Simulation summary

crystal  space group  case  functional  remark  CBM effective mass [m₀]
Al3InO4  Amm2  -  HSE06  -  0.91
BaBi2O4  R-3m  sheet, 2 layers  r2SCAN+rVV10  -  1.47
orthorhombic Y$_2$Se$_2$Te  Immm, orthorhombic  -  WC  -  0.38
triclinic H$_3$CdSI$_3$  P1, triclinic  free-standing 2D crystal, 2 layers thick  GAM  -  0.40
monoclinic In$_5$GaP$_6$  C2, monoclinic  -  MS0  -  0.09
trigonal InGa$_3$P$_3$Sb  P3m1, trigonal  -  HSE06  doubtful: the gap is so narrow that the bands may be inverted  0.18
Cs4MgP2  R-3m  -  r²SCAN  -  0.28
orthorhombic BiSbS$_2$I$_2$  Pmn2$_1$, orthorhombic  free-standing 2D crystal, 2 layers thick  LDA  -  0.29
triclinic Ba$_8$ZnHg$_3$O$_{12}$  P1, triclinic  -  PBEsol  -  0.55
In2Al3Sb5  I-4m2  -  LDA  -  0.04
monoclinic CuSbSeTe  C2/m, monoclinic  -  r2SCAN+D3(BJ)  -  0.14
monoclinic Bi$_2$Sb$_2$S$_2$TeSe$_3$  Cm, monoclinic  -  rev-vdW-DF2  -  0.23
monoclinic Mg$_3$ZnAg$_2$F$_{10}$  Cm, monoclinic  -  LDA  -  0.51
MoTlOI4  C2  sheet, 1 layer  rVV10  not the ground state  0.40
tetragonal CsRbK$_2$Sr$_4$Bi$_4$  I4mm, tetragonal  -  HSE06  -  0.17
Rb2CaCl2I2  I4/mmm  -  HSEsol  -  0.34
monoclinic RhTeCl  C2/m, monoclinic  free-standing 2D crystal, 1 ML  optB88-vdW  -  0.43
orthorhombic BaHfSe$_3$  Cmcm, orthorhombic  -  r2SCAN+SOC  -  0.26
trigonal beryllium sulfide (BeS)  P$\bar{3}$m1, trigonal  -  sX-LDA  -  0.52
orthorhombic KLi$_2$Sb  Pmmn, orthorhombic  -  HISS+SOC  -  0.30
monoclinic SbGaO$_3$  Cm, monoclinic  -  HSE06  doubtful  0.41
monoclinic Zr$_3$TiNi$_4$In$_2$Sb$_2$  C2, monoclinic  -  HSE06  doubtful  0.39
Sr2In2O5  C2/m  -  PBEsol  -  0.26
HgNO3I  Pnma  -  r²SCAN  -  0.63
LaCrCl2F4  I4/mmm  -  HSE06  doubtful  0.82
orthorhombic Fr$_2$MgS$_2$  Ibam, orthorhombic  -  PBEsol  -  0.23
monoclinic SrGaF$_5$  C2/c, monoclinic  -  PBEsol  -  0.60
tetragonal CaSn$_2$S$_3$  I4/mmm, tetragonal  -  r2SCAN+SOC  -  0.10
WO2Cl2  Cc  -  HSE12s  -  0.70
Pb8Mg2Te5SSe4  Amm2  -  r²SCAN  -  0.36
Mg2Al3InTe8  Pm  -  WC  -  0.18
Cu4In4TeSe3S4  P1  -  HSE06  -  0.11